Computed values

formula; space group; theory; result
TlAuGeTe₃; I422, #97; r2SCAN meta-GGA; formation energy -0.17 eV atom⁻¹
Zr2Nb2Zn; R-3m; r2SCAN meta-GGA; computed energy band gap 0.00 eV
Zn₁₀Ni₃O₁₆; C2/m, #12; r2SCAN meta-GGA; bulk modulus B0 157 GPa
ZrTaONS₂; P2₁, #4; r2SCAN meta-GGA; "density ρ 6.77 g cm⁻³; decomposition energy (negative if stable) 74 meV atom⁻¹; cohesive energy of the solid 6.47 eV atom⁻¹"